Ti$_{4}$SiPd (space group No. 187) | r²SCAN | density of states within about 0.2 eV of the Fermi energy 0.843 states/eV per atom
manganese dibromide (space group No. 12), shear strain of +1.5% between the [010] and [001] directions | DFT-LDA | largest local spin magnetic moment μ$_{spin}$ 4.691 μB | elastic strain energy 0.132 meV atom⁻¹ | σ$_{shear}$ 0.116 GPa [observed: unstrained MnBr2 (CdI2 type, P-3m1): ordered moment = 5 μB (for Mn)]
ordered ZnSe$_{0.4}$Te$_{0.6}$ (space group No. 160), under biaxial strain of -3.6% in the (0001) plane | Stillinger-Weber (force field) | elastic strain energy 37.74 meV atom⁻¹ | mean in-plane stress (negative in compression) -7.194 GPa
wurtzite HgTe (space group P63mc), +2.4% biaxial strain in the (11-20) plane, other dimensions held | Stillinger-Weber (force field) | elastic strain energy 11.09 meV atom⁻¹ | mean in-plane stress (negative in compression) 2.104 GPa